Simulation summary

The reaction [C11H19O2]* + Hf(NMe2)4 → NMe2* + [C11H19O2]Hf(NMe2)3 (Hf(NMe2)4 = tetrakis(dimethylamido)hafnium) at a full inhibitor layer of 2,2,6,6-tetramethyl-3,5-heptanedione (enol) (bound by Hthd + OH* → C11H19O2* + H2O; 1.4 per nm²) on amorphous SiO2 with 4.1 OH per nm² (1.45 nm² cell) was studied in HSE06-D3(BJ)//r2SCAN+rVV10 (remark: not checked against measurements; a higher saddle may lie on the way; one patch of a glass that a learned potential made; the reference layer relaxed to a lower form; the slab has a lower form), where its transition-state level, with the zero of energy at the separated reactants equals 2.57 eV and its activation energy from the adsorbed state equals 3.46 eV.